Within HSE03, a neutral In vacancy in BiInO3 (R32) (30-atom cell) is found to have a calculated largest gap near EF of 1.234 eV and a calculated E_LUMO − E_HOMO of 0.000 eV.

a C40 NbGe2(0001) slab (film thickness 6.8 Å) was studied in GGA-PBE, where its E_surf equals 1.8 J/m2.